| formula | space group | case | theory | remark | result |
|---|---|---|---|---|---|
| Rh | Fm-3m | He trapped at a vacancy, He next to 12 Rh | r²SCAN | not checked against measurements | binding energy Eb between the vacancy and the He interstitial (zero-point vibrations omitted, positive if binding is favourable) 3.58 eV; vacancy trapping energy of interstitial helium with zero-point correction (positive when trapping is favorable) 3.59 eV |
| scandium trialuminide | Pm-3m | He bound to the Sc vacancy, He next to 12 Al | RPBE on rescaled r2SCAN geometries | not checked against measurements | binding energy Eb between the vacancy and the He interstitial (zero-point vibrations omitted, positive if binding is favourable) 2.11 eV; He–vacancy binding energy (relative to interstitial He, positive for attraction, with r2SCAN ZPE correction) 2.14 eV |
| tantalum mononitride | P-6m2 | He bound to the Ta vacancy, He next to 6 N and 8 Ta | r²SCAN | not checked against measurements | binding energy Eb between the vacancy and the He interstitial (zero-point vibrations omitted, positive if binding is favourable) 4.08 eV; vacancy trapping energy of interstitial helium with zero-point correction (positive when trapping is favorable) 4.15 eV |